DFT (PBEsol) gives HfZrSe$_4$ [P$\bar{4}$m2, #115] a unit-cell parameter a of 4.572 Å, a unit-cell edge length c of 6.624 Å, a crystal density of 7.022 g/cm^3, a mean NN distance of 2.661 Å, a minimum first-shell distance around Se of 2.655 Å and a distance from Se to its farthest first-shell neighbor of 3.334 Å. DFT (PBEsol) predicts that La$_3$Ti$_2$N$_3$O$_4$ [I$\bar{4}$m2, #119] has a unit-cell parameter a of 3.904 Å, a unit-cell edge length c of 20.53 Å, a crystal density of 6.563 g/cm^3, a mean NN distance of 2.132 Å, a minimum first-shell distance around N of 1.917 Å and a distance from N to its farthest first-shell neighbor of 1.956 Å. DFT (r2SCAN) predicts that ZrTi3NbN5 [I4mm] (+2.4% biaxial strain in the (001) plane) has a unit-cell parameter a of 3.160 Å, a unit-cell edge length c of 21.57 Å, a crystal density of 6.133 g/cm^3, a mean NN distance of 2.112 Å, a minimum first-shell distance around Zr of 2.199 Å and a distance from Zr to its farthest first-shell neighbor of 2.234 Å. DFT (PBE) predicts that ScIn2AlN4 [P4mm] has a unit-cell parameter a of 3.217 Å, a unit-cell edge length c of 9.053 Å, a crystal density of 6.339 g/cm^3 and a mean NN distance of 2.130 Å. DFT (PBEsol) gives Ta$_5$HfC$_3$Si$_3$ [Cm, #8] ((001) plane strained biaxially by -3%) a unit-cell parameter a of 19.20 Å, a b lattice parameter of 3.039 Å, a unit-cell edge length c of 5.685 Å, a crystal density of 12.33 g/cm^3, a mean NN distance of 2.245 Å and a minimum first-shell distance around Si of 2.370 Å. DFT (PBEsol) gives Cd2Mn2SeTe3 [Cm] (+1.5% biaxial strain in the (001) plane) a unit-cell parameter a of 14.77 Å, a b lattice parameter of 4.508 Å, a unit-cell edge length c of 7.555 Å, a crystal density of 5.364 g/cm^3, a mean NN distance of 2.637 Å and a minimum first-shell distance around Cd of 2.653 Å. rVV10 predicts that SnSSe [Cm, #8] has a unit-cell parameter a of 11.93 Å, a b lattice parameter of 7.675 Å, a unit-cell edge length c of 6.641 Å, a crystal density of 5.019 g/cm^3, a mean NN distance of 2.677 Å and a cell angle beta (conventional cell) of 90.25 degrees. DFT (PBEsol) gives Hf$_3$Ge$_3$N$_8$ [Imm2, #44] a unit-cell parameter a of 5.956 Å, a b lattice parameter of 6.221 Å, a unit-cell edge length c of 9.000 Å, a crystal density of 8.620 g/cm^3 and a mean NN distance of 1.965 Å. DFT (PBE) predicts that TiVO$_3$ [R$\bar{3}$, #148] ((0001) plane strained biaxially by +1%) (remark: not the ground state) has a unit-cell parameter a of 5.089 Å, a unit-cell edge length c of 13.90 Å, a crystal density of 4.691 g/cm^3 and a strain component in the direction normal to (0001) of -1.132 %. DFT (PBEsol) predicts that SrSnS3 [R3m] has a unit-cell parameter a of 4.005 Å, a unit-cell edge length c of 25.24 Å, a crystal density of 4.298 g/cm^3 and a mean NN distance of 2.733 Å. DFT (PBE) gives a nanosheet of ZrSeTe a unit-cell parameter a of 3.889 Å, a mean NN distance of 2.771 Å and a vertical height h between the lowest and highest atoms of 3.371 Å. DFT (r2SCAN) predicts that MgCd$_4$ZnS$_6$ [P3m1, #156] has a unit-cell parameter a of 4.071 Å, a unit-cell edge length c of 20.04 Å, a crystal density of 4.224 g/cm^3, a mean NN distance of 2.467 Å, a minimum first-shell distance around Cd of 2.524 Å and a distance from Cd to its farthest first-shell neighbor of 2.549 Å.